Calculated properties

Hf2CH (space group P3m1) (face: (0 0 1)) was studied in BEEF-vdW, with faces that a learned potential relaxed and DFT didn't, where its energy of formation of a 5 nm nanocrystal based on surface slabs optimised with an ML potential instead of DFT equals -0.454 eV per atom.
Within r²SCAN+rVV10, with faces that a learned potential relaxed and DFT didn't, Hg2Cd3 (space group P-3m1) (face: (0 0 1)) is found to have an energy of formation of a 5 nm nanocrystal based on surface slabs optimised with an ML potential instead of DFT of 0.137 eV per atom.
KNdTe4 (space group P4/nbm) (face: (0 0 1)) was studied in r²SCAN+rVV10, with faces that a learned potential relaxed and DFT didn't, where its energy of formation of a 5 nm nanocrystal based on surface slabs optimised with an ML potential instead of DFT equals -1.002 eV per atom.
Al4C3 (space group Fd-3m) was studied in r²SCAN, with faces that a learned potential relaxed and DFT didn't, where its energy of formation of a 5 nm nanocrystal based on surface slabs optimised with an ML potential instead of DFT equals 0.010 eV per atom.
Zr2TlN (space group R-3m) was studied in r²SCAN, with faces that a learned potential relaxed and DFT didn't, where its energy of formation of a 5 nm nanocrystal based on surface slabs optimised with an ML potential instead of DFT equals -0.846 eV per atom.
Within r²SCAN, with faces that a learned potential relaxed and DFT didn't, MnGaGe (space group P4/nmm) is found to have an energy of formation of a 5 nm nanocrystal based on surface slabs optimised with an ML potential instead of DFT of 0.051 eV per atom.
Within r²SCAN+rVV10, with faces that a learned potential relaxed and DFT didn't, Y2Ni2I (space group P-6m2) is found to have an energy of formation of a 5 nm nanocrystal based on surface slabs optimised with an ML potential instead of DFT of -0.557 eV per atom.
RbNdO2 (space group R-3m) was studied in r²SCAN, with faces that a learned potential relaxed and DFT didn't, where its energy of formation of a 5 nm nanocrystal based on surface slabs optimised with an ML potential instead of DFT equals -2.704 eV per atom.
Within r²SCAN, with faces that a learned potential relaxed and DFT didn't, CuNbMoS4 (space group Pm) (face: (0 0 1)) is found to have an energy of formation of a 5 nm nanocrystal based on surface slabs optimised with an ML potential instead of DFT of -0.815 eV per atom.
PbZrMo2S6 (space group P6_3/mcm) was studied in r²SCAN, with faces that a learned potential relaxed and DFT didn't, where its energy of formation of a 5 nm nanocrystal based on surface slabs optimised with an ML potential instead of DFT equals -0.951 eV per atom.
Within r²SCAN, with faces that a learned potential relaxed and DFT didn't, ErCuH (space group R-3m) (face: (0 0 1)) is found to have an energy of formation of a 5 nm nanocrystal based on surface slabs optimised with an ML potential instead of DFT of -0.254 eV per atom.